ωB97X-D3(BJ) predicts that gaseous Zr(NH2)(NMe2)2⁻ (singlet, anion of: amidobis(dimethylamido)zirconium) has a ZPVE of 5.013 eV. GGA-PBEsol gives wurtzite AlN with Ca on 25% of the cation sites and Hf on 25% of the cation sites (stress-free, one quasi-random Al24Ca12Hf12N48 cell, single domain) (remark: the same calculation in r2SCAN+rVV10 missed its lab check) a piezoelectric strain coefficient d33 of 45.6 pm/V, a piezoelectric strain coefficient d31 of -15.9 pm/V, a piezoelectric strain coefficient d15 of -3.9 pm/V and a piezoelectric strain coefficient d33,f of a laterally clamped film, along c of 19.96 pm/V. r²SCAN gives an O atom (bonded to 1 In and 2 Ga; 2.85 Å from the defect) at an O vacancy holding one H (charge +1; as H on metal; the missing O was bonded to 1 In, 2 Ga and 1 Zn; nearest metals Ga at 1.9 Å, Ga at 2.2 Å, In at 2.3 Å, Zn at 2.5 Å and Ga at 3.0 Å) in a-InGaZnO4 at a low density of 4.75 g/cm³ (remark: such values missed their lab check; a learned potential made the glass) an electric quadrupole coupling constant C_Q of the O-17 nucleus of 5.19 MHz and a quadrupolar asymmetry of 0.33. PBEsol ΔSCF on r2SCAN+rVV10 geometries predicts that a surface Ti atom (bonded to 4 O and 2 Cl; 2.6 Å below the surface's top heavy atom) of chlorinated rutile TiO2(110), with 2.6 terminal Cl and 2.6 bridging Cl per nm² (remark: its lab check passed, but had no case like this; the substrate's Ti line converged slowly; less sure, as electrons probably drifted into a level that the hole pulls down; less sure for a transition metal in a compound) has a Ti 2p3/2 binding energy shift relative to the substrate peak of -0.13 eV. ωB97M-V//r2SCAN+rVV10 predicts that the reaction O-Hf(MeCp)2(OMe)* + H2O → O-Hf(MeCp)2(OH)* + MeOH (co-reactant's ligand exchange; following O-H* + Hf(MeCp)2Me(OMe) → O-Hf(MeCp)2(OMe)* + CH4; the grafted Hf is bonded to one O of the surface) on hydroxylated monoclinic-phase HfO2 (-111), OH site density 2.3 per nm² terminal plus 2.3 per nm² bridging (surface supercell of 1.31 nm²) (remark: not checked against measurements) has an adsorption energy before reaction, E(adsorbed) − E(separated) of -1.26 eV, an energy change on going from the separated reactants to the separated products of 0.08 eV, an energy change from the separated reactants to the separated products, at the energetically preferred site found of -0.15 eV, a reaction energy ΔE, separated reactants → adsorbed products (before desorption) of -0.52 eV and a ΔE_des of the gaseous product of 0.61 eV. r2SCAN+rVV10 predicts that polar orthorhombic ZrO2 (space group 29) with cation-site Sr at 3.12% and compensating O vacancies on 1.56% of the O sublattice (fully relaxed Zr31SrO63 supercell, one special quasi-random structure) has a unit-cell volume per cation site of 34.15 Å³ and an average polar anion displacement relative to the fluorite structure of 0.281 Å. r2SCAN+rVV10 predicts that one HF molecule in non-crystalline sp² BN (lowest-energy interstitial site of one cell, centre 2.72 Å from the nearest pristine host atom, shortest contact with the host H···N 1.74 Å) (remark: not checked against measurements; the glass is a bond-switching model; for the intact gas, which may also react with the glass) has an energy of solution from the gas phase (negative if energetically favourable) of -0.78 eV and a zero-point energy (ZPE) contribution to the energy of solution of 0.07 eV. r2SCAN with half a core hole gives an O atom (neighbours In at 2.14 Å (which has 6 O), In at 2.20 Å (5 O), In at 2.23 Å (5 O), In at 2.31 Å (5 O)) in amorphous ternary oxide containing indium and gallium in a mole ratio of 3 to 1 (quenched sample no. 3, free of defects, convolved with a 1 eV broadening function, energies calibrated on the observed peak of ZnO) (remark: such values missed their lab check; a learned potential made the glass) a X-ray absorption onset E_onset at the O K edge (0.25 Mb criterion) of 531.20 eV, an O K-edge XAS intensity-weighted average energy (IWAE, 528–548 eV) of 538.13 eV, an energy of the 1st of 3 peaks in the oxygen K-edge X-ray absorption spectrum of 533.0 eV, an O K-edge absorption peak energy (2nd of 3 peaks) of 538.5 eV and an oxygen K-edge NEXAFS peak position (3rd peak out of 3) of 541.0 eV. TASK on r2SCAN geometries gives 4H-SiC (P63mc) with Sb on 2.78% of the C sites (1.3×10²¹ cm⁻³) (periodic array of neutral dopants, site beside 4 Si (hexagonal), at the undoped r2SCAN lattice, site symmetry 3m, no spin-orbit coupling) (remark: not checked against measurements; another form is close in energy, and other methods may prefer it) a Fermi energy E_F above the conduction-band minimum (CBM) of 0.326 eV. HSE06 on r2SCAN geometries predicts that Si3Ge in the P-4m2 structure with phosphorus substituting for 12.5% of the germanium (1.5×10²¹ dopant atoms per cm³) (atomically ordered alloy, neutral dopants on a regular lattice, r2SCAN cell of the dopant-free crystal, SOC off) (remark: this method missed its lab check; the sampled k-points may miss some valleys) has an electron optical mass in the jellium-doped pure host at equal carrier density of 0.438 m_e and a bare plasma energy of the jellium-doped host at the same electron density of 2.18 eV. r2SCAN+rVV10 predicts that the reaction O-H* + Hf(NMe2)4 → O-Hf(NMe2)3* + HNMe2 (Hf(NMe2)4 = tetrakis(dimethylamido)hafnium) at a full inhibitor layer of butyltrihydroxysilane (bound by Si(nBu)(OH)3 + H* → SiC4H11O2* + H2O; 2.8 per nm²) on amorphous SiO2 with 4.1 OH/nm² (supercell area of 1.45 nm²) (remark: not checked against measurements; one patch of a glass that a learned potential made; the separated products may be too high; the slab has a lower form) has a ΔE_r for non-interacting reactants going to non-interacting products of -0.93 eV. DD-r2SCAN predicts that Bi on Zr's site in monoclinic ZrO2 (P21/c) (in its lowest form at each charge) (remark: not checked against measurements) has a relaxation volume of the defect with charge -1, electron chemical potential at the VBM of 12.0 Å³, an Ω_rel for q = -1 with E_F at the conduction-band minimum of 11.7 Å³, a formation energy shift per percent of tensile biaxial (001) strain, q = -1, at E_F = E_V of -215 meV/% and a dE_f/dε (uniaxial stress ∥ [100], tensile ε > 0, q = -1, E_F = E_VBM) of -98 meV/%.